Simulation summary

At the HSE06 level, a (110)-oriented surface of Zr-Pt-In compound ZrPtIn (space group F-43m, #216) (11.2 Å film) shows an average DOS within approximately ±0.2 eV of the Fermi level of 0.696 states/eV per atom.
According to r2SCAN, a (110)-oriented surface of Ta-Nb-W-Ru compound TaNbWRu (space group F-43m, #216) (9.0 Å film) has an average DOS within approximately ±0.2 eV of the Fermi level of 0.713 states/eV per atom.
At the LDA level, LaNiCuGa (space group R3m) shows an average DOS within approximately ±0.2 eV of the Fermi level of 0.715 states/eV per atom and a ⟨vF⟩ of 3.837 10⁵ m/s.
At the HSE06 level, a film, in (010) orientation, of Mg-In-Ga compound Mg3In2Ga (about 14 Å thick ({110} on the underlying tetragonal axes)) (remark: doubtful) shows an average DOS within approximately ±0.2 eV of the Fermi level of 0.348 states/eV per atom.
At the HSE06 level, the zirconium aluminum silicide Zr2AlSi2 (space group Immm, #71) shows an average DOS within approximately ±0.2 eV of the Fermi level of 0.362 states/eV per atom.
According to HSE06, HfRuNiSi2 (space group I-4m2) has an average DOS within approximately ±0.2 eV of the Fermi level of 0.323 states/eV per atom.
According to HSE06, a (100)-oriented surface of calcium rhodium antimonide CaRhSb2 (space group P4/nmm, #129) (10.8 Å film) (remark: doubtful) has an average DOS within approximately ±0.2 eV of the Fermi level of 0.287 states/eV per atom.
At the HISS level, a (010)-oriented surface of platinum nickel germanide Pt5NiGe3 (space group Amm2, #38) (11.5 Å film) shows an average DOS within approximately ±0.2 eV of the Fermi level of 0.199 states/eV per atom.
According to HSE06, a (100)-oriented surface of Fe-Co-Ni compound FeCo5Ni2 (space group I4/mmm, #139) (5.2 Å film) (remark: doubtful: the cells may be in different spin or electronic states, so their differences needn't come from the stated change) has an average DOS within approximately ±0.2 eV of the Fermi level of 0.182 states/eV per atom and a spin polarization around the Fermi energy of 22.95 %.
According to LDA, a (100)-oriented surface of Cr-Ru compound CrRu2 (space group Pnma, #62) (10.3 Å film) has an average DOS within approximately ±0.2 eV of the Fermi level of 1.071 states/eV per atom.
At the r2SCAN level, a film, in (100) orientation, of V-Al compound V2Al3 (about 9 Å thick ({310} on the underlying cubic axes), with In for the outermost Al) shows an average DOS within approximately ±0.2 eV of the Fermi level of 0.780 states/eV per atom.
At the r2SCAN level, a (110)-oriented surface of La-Y-Au compound LaY4Au5 (space group P4/mmm, #123) (10.0 Å film) (remark: doubtful) shows an average DOS within approximately ±0.2 eV of the Fermi level of 0.852 states/eV per atom.
At the r2SCAN+SOC level, a (10-11)-oriented surface of Rh-Pt-Pd compound RhPt3Pd3 (space group R-3, #148) (11.4 Å film) shows an average DOS within approximately ±0.2 eV of the Fermi level of 1.718 states/eV per atom.
At the r2SCAN level, the (100) surface of La3Co (space group Pnma) (10.4 Å film) shows an average DOS within approximately ±0.2 eV of the Fermi level of 1.183 states/eV per atom.
At the BEEF-vdW level, a (010)-oriented La6NSe3S2 surface (space group C2/m, #12) (12.3 Å film) shows an average DOS within approximately ±0.2 eV of the Fermi level of 0.669 states/eV per atom.
According to PBEsol, CaLa2Ni2 (space group Cmmm) has an average DOS within approximately ±0.2 eV of the Fermi level of 0.897 states/eV per atom, a polycrystalline shear modulus in the Voigt-Reuss-Hill approximation of 14.37 GPa, a polycrystalline Young's modulus (Hill) of 38.70 GPa, a Poisson's ratio from the Hill-averaged bulk and shear moduli of 0.347, a speed of sound (longitudinal, polycrystalline) of 3.280 km s⁻¹ and an aggregate shear-wave velocity VS of 1.589 km s⁻¹.
According to r2SCAN, the (001) surface of CaPdAs2 (space group Cmcm) (6.9 Å film) has an average DOS within approximately ±0.2 eV of the Fermi level of 0.490 states/eV per atom.
At the SOGGA level, the (001) surface of Zr2CoGe (space group P21/m) (6.9 Å film) shows an average DOS within approximately ±0.2 eV of the Fermi level of 0.977 states/eV per atom.
At the PBEsol level, the (001) surface of YCu4 (space group I4/mmm) (8.9 Å film) shows an average DOS within approximately ±0.2 eV of the Fermi level of 0.560 states/eV per atom.
According to r2SCAN, a (001)-oriented surface of magnesium rhodium silicide MgRh2Si (space group Cmcm, #63) (10.5 Å film) has an average DOS within approximately ±0.2 eV of the Fermi level of 0.413 states/eV per atom.
According to HSE06, Sr3Ca5 (space group R-3m) has an average DOS within approximately ±0.2 eV of the Fermi level of 0.957 states/eV per atom.
According to SCAN+rVV10, the sodium molybdenum fluoride NaMoF6 (space group Fm-3m, #225) has an average DOS within approximately ±0.2 eV of the Fermi level of 0.972 states/eV per atom, a spin polarization around the Fermi energy of 100 % and a largest single-site spin moment (m_max) of 0.887 Bohr magnetons.
According to r2SCAN, a (110) film of Nb4VC5 (about 9 Å thick ({321} on the underlying cubic axes), with Ta for the outermost Nb) has an average DOS within approximately ±0.2 eV of the Fermi level of 0.451 states/eV per atom.
At the HSE06 level, a (100)-oriented surface of zirconium cobalt silicide ZrCoSi (space group P4/nmm, #129) (5.6 Å film) shows an average DOS within approximately ±0.2 eV of the Fermi level of 0.429 states/eV per atom.